Computed values

Calculations on Pt(001) on TeO2(101) (paratellurite structure) with r2SCAN+rVV10 (remark: this method failed a lab check: a work of adhesion's change between two substrates) yield an interface separation energy of 1.01 J m⁻², an effective work of adhesion min(W_sep, 2γ_metal) of 1.01 J m⁻² and a θc of 127 degrees.
Calculations on ferroelectric orthorhombic hafnium oxide (110) deposited on AlGaAs2 (100) [zincblende (110)] with r2SCAN+rVV10 with HSE06 band edges yield an Ev(HfO2) - Ev(AlGaAs2) of -3.43 eV and an Ec(HfO2) - Ec(AlGaAs2) of 0.86 eV.
With r2SCAN with hybrid band edges, we obtain for an amorphous Ga0.6Ta0.4O1.16N0.5/gallium nitride stack (remark: a learned potential made the glass; this method failed a lab check: barrier for electrons) a conduction band offset (CBO, barrier for electrons) of 1.044 eV.
Calculations on CuTe on 3C-SiC(001) with r2SCAN yield an areal energy density of the interface of 1.37 J m⁻².